a HfNb₂VC₄(100) slab (I4/mmm) (6.6 Å thick layer) was studied in r2SCAN+SOC, where its density of electronic states g(E) within roughly 0.2 eV on either side of the Fermi level equals 0.383 states/eV per atom.
Within WC, V_Pt⁰ in RhPt₃Sb₈ (R3̄) (24-atom host supercell, chemical potentials taken from the elemental phases) is found to have an energy of formation of 2.94 eV.
Mg₁₉Sn₂In₃ (P1) (well-separated dopants) was studied in r2SCAN+D3(BJ) (remark: doubtful), where its defect–defect interaction energy (negative if attractive) equals -0.103 eV.
Within r²SCAN, Nb₄Au (C2/m) is found to have a computed electronic band gap of 0.00 eV.
Within PET-OMat-S (machine-learned potential), Hg_In in LaPd₆In (P4/mmm) (1 of 4 replaced) is found to have a substitution energy E_sub of 1.28 eV.
Within HISS, a Cd₃SSe₂(010) slab (Cc) (6.4 Å thick layer) is found to have a valence band maximum below the vacuum level of 6.49 eV.
Ta₂TiO₆ (P4₂/mnm) was studied in HSE06, where its computed electronic band gap equals 0.00 eV.
The (110) surface of Ni2AgCu5 (Pmm2) (4.2 Å film) was studied in HSE06, where its computed electronic band gap equals 0.00 eV.